When a neutral vacancy on the phosphorus sublattice in rhombohedral GaY8P3Se4 in No. 166 (32 atoms per supercell) is calculated with rev-vdW-DF2, the DOS within ~0.4 eV of EF is 0.363 states/eV per atom.
We ran HSE06 on the (0001) surface of Ti6Bi2N in P-3m1 (14.4 Å film) (remark: doubtful: it includes the strain energy of another functional's geometry) and found that its γ_surf is 1.61 J m⁻².